1. HfSn2GeO8 (Cmm2), -1.5% uniaxial strain along [100]: LDA maximum first-shell bond length around germanium 1.926 Å, avg. transverse strain ε$_T$ 0.302 %
2. Ti2SiGe (Pmmm), +1% biaxial strain in the (001) plane: PBE maximum first-shell bond length around germanium 2.909 Å, relative change in the (001) interplanar spacing -1.728 %
3. Sn$_2$SiGeO$_8$ (Immm), +1% equibiaxial strain in (001): PBE maximum first-shell bond length around germanium 2.001 Å, relative change in the (001) interplanar spacing -0.225 %
4. Pt$_5$Ni$_3$Ge$_2$Si$_6$ (Pm), [100] axis strained uniaxially by +2.25%: PBE maximum first-shell bond length around germanium 2.860 Å, avg. transverse strain ε$_T$ -0.713 %
5. MnFe3Ge8 (C222), +2% uniaxial strain along [010]: LDA maximum first-shell bond length around germanium 3.127 Å, avg. transverse strain ε$_T$ -0.418 %
6. ordered Ge$_{0.5}$Si$_{0.5}$O$_2$ (Cmmm): PBE maximum first-shell bond length around germanium 1.955 Å
7. Co2GeSi (P21), +0.75% uniaxial strain along [100]: r2SCAN maximum first-shell bond length around germanium 2.820 Å, avg. transverse strain ε$_T$ -0.225 %
8. TiNbGe$_2$Si$_2$ (C2), [100] axis strained uniaxially by +1%: PBEsol maximum first-shell bond length around germanium 3.287 Å, avg. transverse strain ε$_T$ -0.160 %